Calculations on an Er_Ti center in tetragonal perovskite BaTiO3 with HSE06 (remark: the perfect host is probably unstable at 0 K; this charge state isn't settled) yield a distance from the Er atom to its nearest neighbour, O (charge +1) of 2.14 Å, a displacement of the Er atom from the lattice site (charge +1) of 0.07 Å, a distance from the Er atom to its nearest neighbour, O (charge -1) of 2.17 Å and a displacement of the Er atom from the lattice site (charge -1) of 0.09 Å.